{"formula": "NbCr2Se6 (niobium chromium selenide)", "sg": "C2/m, monoclinic", "case": "isolated sheet, 1L", "xc": "HISS", "remark": "doubtful: this k-mesh is coarse for a metal", "E_vac − EF [eV]": 6.39}
{"formula": "VMo2NbS8 (vanadium molybdenum niobium sulfide)", "sg": "Cm, monoclinic", "xc": "vdW-DF-C09", "D(E) averaged from about 0.4 eV below to about 0.4 eV above EF [states/eV per atom]": 0.553}
{"formula": "Ti3MoAlCo intermetallic", "sg": "Amm2, orthorhombic", "xc": "r²SCAN", "formation energy from the elements [eV per atom]": -0.32}
{"formula": "LuSeO3F", "sg": "P21/m, monoclinic", "case": "(010) face, 13.8 Å thick layer", "xc": "r2SCAN+D4", "electron affinity (EA) [eV]": 2.61}
{"formula": "TaNb5As2P4", "sg": "P1", "case": "neutral As-on-Nb antisite (site 5 of 5), 48-atom cell, from the pure elements", "xc": "r2SCAN+SOC", "remark": "doubtful: it includes the strain energy of another functional's geometry", "formation energy E_f [eV]": 4.49}
{"formula": "Sr2Ag4In3Al intermetallic", "sg": "P-4m2, tetragonal", "case": "neutral vacant In site (VIn) (4-fold site), 30-site supercell", "xc": "PBEsol", "D(E) averaged from about 0.4 eV below to about 0.4 eV above EF [states/eV per atom]": 0.515}
{"formula": "Pt7Ag5 intermetallic", "sg": "P2/m, monoclinic", "case": "(100) face, 17.8 Å thick layer", "xc": "TM", "E_vac − EF [eV]": 5.18}
{"formula": "MgMnBi2S4Br2", "sg": "C2/m, monoclinic", "xc": "HSE06", "remark": "not the ground state", "calculated maximum gap around the Fermi energy [eV]": 2.380, "calculated E_LUMO − E_HOMO [eV]": 2.380, "maximum local spin moment [μB]": 4.566}
{"formula": "Fe2CoPdNi2", "case": "(100) film, about 11 Å thick (on the ordered crystal's own axes), with Au for the outermost Ni", "xc": "BLYP", "E_vac − EF [eV]": 4.06}
{"formula": "Ti3Mo2", "sg": "R-3m", "case": "(0001) surface, 13.7 Å film", "xc": "HSE12s", "calculated band gap [eV]": 0.00}
{"formula": "double perovskite Sr2ScSbO6", "sg": "P21/c, monoclinic", "case": "(010) face, 8.5 Å thick layer", "xc": "HSE06", "electron affinity (EA) [eV]": 3.09}
{"formula": "ZrTa2AlC2 (zirconium tantalum aluminum carbide)", "sg": "P63/mmc, hexagonal", "case": "Hf dopant on a Zr site (HfZr), 1 out of 8", "xc": "MS0", "D(E) averaged from about 0.4 eV below to about 0.4 eV above EF [states/eV per atom]": 0.279}